When a neutral vacant indium site (VIn) (site 2 of 5) in As4Ga2In5P3 [No. 8] (supercell of 42 atoms) is calculated with TM (remark: doubtful: the moment doesn't fit the electron count, so bands are partly filled on this k-mesh), the computed energy gap between occupied and unoccupied states is 0.000 eV.

When Hg12S11Se6TeZn6 [No. 8] is calculated with OFR2, the computed energy gap between occupied and unoccupied states is 0.000 eV.

We ran GGA-PBEsol on CdHg6Te7 [No. 1] and found that its computed energy gap between occupied and unoccupied states is 0.000 eV.

When a substitutional chlorine impurity at the oxygen site (ClO) (next to 3 Lu) in LuO6ScY2 [No. 187] (sublattice concentration 1/18) is calculated with GAM, the computed energy gap between occupied and unoccupied states is 0.000 eV.

We ran HSE on a substitutional hafnium impurity at the lutetium site (HfLu) in FrLuS2 [No. 194] (sublattice concentration 1/8) and found that its computed energy gap between occupied and unoccupied states is 0.000 eV.

We ran DD-RSH-CAM on a substitutional gallium impurity at the tantalum site (GaTa) in M-O4TaY [No. 15] (sublattice concentration 1/4) and found that its computed energy gap between occupied and unoccupied states is 3.983 eV, its M_tot per cell is 2 μ_B and its largest single-site spin moment (m_max) is 0.825 μ_B.

We ran GGA-PBEsol on a neutral Si vacancy (site 1 of 3) in SnGe12Si3 [Pm] (32-atom cell) and found that its computed energy gap between occupied and unoccupied states is 0.000 eV.

When Hg substituting for Ag in NaAg3TiTe4 [P-43m] (1 in 12) is calculated with HSE, the computed energy gap between occupied and unoccupied states is 0.644 eV, the M_tot per cell is 1 μ_B and the largest single-site spin moment (m_max) is 0.565 μ_B.